monoclinic Ge1 Pb2 Se1 Te2 (C2/c, no. 15) | PBEsol (remark: doubtful: the cell and its end members may not have kept one structure) | mixing energy relative to Pb2GeTe3 and Pb2GeSe3 in the Immm structure: 6.788 meV per atom